When BaWAs3 (C2/m) (at 1.5 GPa) is calculated with PET-OMAD-S (machine-learned potential), the average volume per atom is 27 Å³ per atom. When FeNi$_2$Te$_3$ (R$\bar{3}$c) is calculated with r2SCAN+rVV10, the formation energy is -0.1 eV per atom. We ran DFT-r2SCAN on Y2AlGaO4S2 (I4mm) and found that its electron effective mass m* is 0.33 mₑ. When CsKNa$_2$Te$_2$ (P4mm) (+1.2% biaxial strain in the (110) plane) is calculated with DFT-PBEsol, the elastic strain energy is 1.051 meV/atom and the avg. in-plane stress (+ = tension) is 0.371 GPa. We ran HSE06+BSE on NaSr$_2$CsCl$_6$ (R3) and found that its RI at 589 nm (incl. excitons) is 1.768. We ran DFT-PBEsol on Zn$_2$OS (Cm) and found that its softest optical mode frequency at q = 0 (negative if unstable) is 71.46 cm⁻¹. When La3CoSn (Pm-3m) (+1.6% biaxial strain in the (111) plane, other dimensions held) is calculated with r2SCAN+rVV10, the DOS within ~0.2 eV of E$_F$ is 0.696 states/eV per atom. When Ti$_4$Si$_2$CN (P$\bar{3}$m1) is calculated with PET-OMat-S (machine-learned potential), the formation energy is -1.0 eV per atom. When half-Heusler TiIrSb (F-43m) is calculated with AM05, the elastic constant C$_{44}$ is 75.07 GPa, the Poisson's ratio (Voigt–Reuss–Hill average) is 0.324, the polycrystalline longitudinal sound velocity is 5.011 km s⁻¹, the transverse acoustic velocity v$_T$ in polycrystalline form is 2.557 km s⁻¹ and the Debye temperature (elastic) is 320.2 K. We ran r2SCAN+D3(BJ) on VSe2 (R3m) (at 4 GPa) and found that its relative volume change is -7.959 %. We ran DFT-r2SCAN on Y$_2$AlSi$_2$ (Immm) (+0.5% biaxial strain in the (001) plane) and found that its largest Si–ligand distance in the first coordination shell is 2.639 angstrom and its out-of-plane strain normal to (001) is -0.280 %. We ran HSE06+BSE on KNaTa$_2$O$_6$ (Fm$\bar{3}$m) and found that its binding energy E$_{bind}$ of the lowest momentum-direct exciton is 0.474 eV and its RI at 589 nm (incl. excitons) is 2.323.